(110) face of bare molybdenum, ordered monolayer of the alkyne C20H38 (R-C≡CH → RCC* + ½ H2, R = octadecyl), coverage 4.09 molecules nm⁻², 2 per surface cell | r²SCAN+rVV10 on rev-vdW-DF2 geometries (remark: this kind of calculation missed its lab check; such changes were mostly too negative) | change in work function on coating: -0.93 eV
bare Ta(110), ordered monolayer of the thiol C4H10S (R-SH → RS* + ½ H2, R = butyl), 3.72 molecules per nm², 2 per cell | BEEF-vdW on rev-vdW-DF2 geometries (remark: this kind of calculation missed its lab check; such changes were mostly too negative) | change in work function on coating: -2.08 eV
clean (101) facet of anatase-phase TiO2, ordered monolayer of the amine C12H27N (R-NH2 → RNH2*, R = dodecyl), coverage 5.17 molecules nm⁻², 2 per surface cell | BEEF-vdW on rev-vdW-DF2 geometries (remark: this kind of calculation missed its lab check; such changes were mostly too negative) | change in work function on coating (the step in the vacuum level, with no band bending): -2.87 eV
adsorbate-free α-Al2O3(0001), ordered monolayer of the sulfonic acid C18H38O3S (R-SO3H → RSO3* + H*, R = octadecyl, H* on a surface anion), coverage 5.11 molecules nm⁻², 1 per surface cell | rev-vdW-DF2 (remark: this kind of calculation missed its lab check; such changes were mostly too negative) | change in work function on coating (the step in the vacuum level, with no band bending): -2.03 eV
bare W(110), ordered monolayer of the alkyne C12H5F17 (R-C≡CH → RCC* + ½ H2, R = 1H,1H,2H,2H-perfluorodecyl), 2.83 molecules per nm², 1 per cell | r²SCAN+rVV10 on rev-vdW-DF2 geometries (remark: this kind of calculation missed its lab check; such changes were mostly too negative) | change in work function on coating: 0.25 eV
H-passivated Si(111) surface with one H per top-layer Si, ordered monolayer of the alkyne C8H6 (Si-H* + R-C≡CH → Si-CH=CHR*, R = phenyl), coverage 3.91 molecules nm⁻², 2 per surface cell | r²SCAN+rVV10 on rev-vdW-DF2 geometries (remark: this kind of calculation missed its lab check; such changes were mostly too negative) | change in work function on coating (the step in the vacuum level, with no band bending): -0.94 eV
bare Cu(111), ordered monolayer of the thiol C11H22S (R-SH → RS* + ½ H2, R = undec-10-enyl), 3.64 molecules per nm², 1 per cell | BEEF-vdW on rev-vdW-DF2 geometries (remark: this kind of calculation missed its lab check; without the metal adatoms that real thiolates bind; such changes were mostly too negative) | change in work function on coating: -0.64 eV
bare Ru(0001), ordered monolayer of the carboxylic acid C7H6O2 (R-COOH → RCOO* + ½ H2, R = phenyl), 4.54 molecules per nm², 2 per cell | BEEF-vdW on rev-vdW-DF2 geometries (remark: this kind of calculation missed its lab check; such changes were mostly too negative) | change in work function on coating: -1.66 eV
(0001) face of bare cobalt, ordered monolayer of the carboxylic acid C13H26O2 (R-COOH → RCOO* + ½ H2, R = dodecyl), coverage 3.81 molecules nm⁻², 1 per surface cell | r²SCAN+rVV10 on rev-vdW-DF2 geometries (remark: this kind of calculation missed its lab check; such changes were mostly too negative) | change in work function on coating: -1.48 eV
clean (001) surface of monoclinic HfO2, ordered monolayer of the alcohol C8H18O (R-OH → RO* + H*, R = octyl, H* on a surface anion), coverage 3.79 molecules nm⁻², 1 per surface cell | r²SCAN+rVV10 on rev-vdW-DF2 geometries (remark: this kind of calculation missed its lab check; such changes were mostly too negative) | change in work function on coating (the step in the vacuum level, with no band bending): -1.39 eV
α-cristobalite SiO2(101) with 4.9 single silanols per nm², ordered monolayer of the aminosilane C16H34F3NSi (O-H* + R-SiMe2(NMe2) → O-SiMe2R* + HNMe2, R = 12,12,12-trifluorododecyl), 2.45 molecules per nm², 2 per cell | BEEF-vdW on rev-vdW-DF2 geometries (remark: this kind of calculation missed its lab check; such changes were mostly too negative) | change in work function on coating (the step in the vacuum level, with no band bending): -0.46 eV
bare TiN(100), ordered monolayer of the thiol C12H10S (R-SH → RS* + ½ H2, R = biphenyl-4-yl), 3.2 molecules per nm², 2 per cell | rev-vdW-DF2 (remark: this kind of calculation missed its lab check; such changes were mostly too negative) | change in work function on coating: 0.84 eV